DFT results

When Al₃Zr (space group I4/mmm) (D0₂₃ type, tensile loading in the [100] direction under uniaxial stress) is calculated with r2SCAN, the transverse strain (along [010], at 1% tensile strain) is -0.3 %, the transverse strain (along [010], at 2.5% tensile strain) is -0.6 %, the transverse strain (along [010], at 5% tensile strain) is -1.2 %, the transverse strain (along [010], at 7.5% tensile strain) is -1.8 % and the transverse strain (along [010], at 10% tensile strain) is -2.3 %.
When the reaction Rh(EtCp)(cod)* + H* → Rh(cod)* + EtCpH* on Rh(100) (EtCpH: 1-ethylcyclopentadiene, cod: 1,5-cyclooctadiene) is calculated with rev-vdW-DF2 (remark: this method puts whole depositions too far uphill; an adsorbed state has a lower form, perhaps behind a barrier), the reaction energy (each species adsorbed separately) is -1.81 eV.
We ran PBEsol on rescaled r2SCAN geometries on the defect pair of chlorine and off-center fluorine, each replacing one molybdenum atom, in Mo (space group Im-3m) (108-site supercell, pair separation 2.53 Å, lattice-site separation 3.15 Å, no common host neighbors, F coordinated by 4 Mo) (remark: the same calculation in r2SCAN missed its lab check on indium's pairs in Cu and Ag; may include binding to the vacancy beside F; the interaction reaches far, so further shells and periodic images may matter) and found that its binding energy (positive if they attract) is 0.999 eV.
We ran r2SCAN on r2SCAN+rVV10 geometries on 2H-MoS2 (P63/mmc) with Ta on 3.12% of the Mo sites (5.8×10²⁰ cm⁻³) (bulk layered crystal, periodic array of neutral dopants, at the undoped r2SCAN+rVV10 lattice, no spin-orbit coupling) (remark: not checked against measurements) and found that its Fermi level below the valence band edge (undoped host with as many holes in jellium) is 0.320 eV.
We ran HSE06 ΔSCF on r2SCAN geometries on a Ga atom (neighbours O at 1.83, 1.86, 1.87 and 1.93 Å; nearest metal In at 2.90 Å) in amorphous In-Ga-Zn oxide (In:Ga:Zn = 2:3:1) (defect-free, quenched sample 3) (remark: not checked against measurements; a learned potential made the glass) and found that its core-level Ga 2p binding-energy shift (relative to its element's mean in the defect-free film) is -0.19 eV.
We ran HISS + one-dimensional multiphonon theory with HSE06 coupling on osmium incorporated on the aluminum sublattice in wurtzite AlN (space group P6₃mc) (spin-polarized, total moment 1 μB at charge state 0 and 2 μB at charge state -1) (remark: such values missed their lab check badly, and real capture can be far faster) and found that its direct multiphonon capture cross-section at 300 K (electron capture at charge 0) is 1.2e-22 cm².
We ran r2SCAN ΔSCF on r2SCAN+rVV10 geometries on a surface O atom (bonded to 4 La; 0.9 Å below the adsorbate-free surface's top heavy atom) beside reacted SiCl4 (split into Cl3Si (on La and O) and Cl (on La)) on clean (0001) surface of hexagonal La₂O₃ (θ = 0.83 nm⁻²) (remark: its lab check passed, but had no case like this; the substrate's O line converged slowly; other products may be lower) and found that its initial-state part of the O 1s shift (relative to the substrate's own line) is -0.35 eV.
When diffusion of the W self-interstitial along the coincidence interface of tetragonal WSi2(110) with Ta-terminated WC-type TaN(0001) (matched at 4:9 surface cells, rotated by 0.2°, TaN strained by 3.1% and 2.3%) is calculated with PBEsol (remark: the same calculation in r2SCAN missed its lab check; an idealized interface; may depend on the cell's width; the defect's lowest form includes an antisite, and might come apart), the segregation energy from the same defect in bulk WSi2 (negative if bound) is -4.54 eV.
We ran PBE0-D3(BJ)/SMD//B3LYP-D4 on the aqueous cleavage of the Si-Si bond of Si(SiH3)F2-SiH3 (a cluster model of silicon) by HO2⁻ (keeping its O-O bond) (3 further explicit waters, etchant at 1 mol/L, associative path) (remark: this method missed its lab check; the change with temperature is unreliable; another of the molecules may react from a side branch more easily) and found that its log10 of the Eyring rate per bond in s⁻¹ (80 °C, 1 mol/L of etchant) is 4.0.
When osmium incorporated on the molybdenum sublattice in AlMo₃ (space group Pm-3n) (rich limits from the elemental reference phases or the onset of spontaneous vacancy formation, neglecting secondary compound phases) is calculated with optB86b-vdW on r2SCAN geometries (remark: not checked against measurements), the solution energy (Mo-rich, Os from bulk Os) is 0.26 eV and the solution energy (Al-rich, Os from bulk Os) is -0.04 eV.
We ran ωB97M-V//r2SCAN+rVV10 on the reaction Sn* + 4 F* + DME(g) → Sn vacancy + SnF4(DME)(g) (DME = 1,2-dimethoxyethane) at a top Sn atom (originally bonded to 5 O and 1 F) on fluorine-terminated rutile SnO₂(110) at 9.3 F nm⁻² (simulation cell with a 1.29 nm² cross-section parallel to the surface) (remark: not checked against measurements; sensitive to the slab's thickness) and found that its overall reaction energy per atom removed is 4.39 eV.
When zirconium incorporated on the magnesium sublattice in rock-salt MgO (charge 0, spin 1, about D4h symmetry, nucleus: Zr with 6 O at 2.21 to 2.28 Å, part of the defect and with the most spin) is calculated with HSE06 (remark: not checked against measurements), the quadrupole coupling eQVzz/h of ⁹¹Zr is 20.6 MHz and the field-gradient asymmetry η is 0.00.